Computed values

At the r2SCAN+rVV10 level, hcp Ni (#194) shows a density of states within about 0.4 eV of the Fermi energy of 1.419 states/eV per atom, a spin polarisation near the Fermi level of -78.62 % and a maximum site-projected spin moment of 0.719 Bohr magnetons. When Ni (fcc, Fm-3m) is measured, the ordered moment is 0.6 μB (for Ni, 0 K, neutron diffraction).

At the DFT-PBEsol level, a substitutional W impurity at the Mo site (W(Mo)) in hexagonal MoRu5 (#187) (dopant: W, 25%) shows a density of states within about 0.4 eV of the Fermi energy of 0.891 states/eV per atom.